Simulation summary

Within r2SCAN meta-GGA, TiReRuGa (F-43m) is found to have a net magnetic moment μ of 0.00 μB per atom.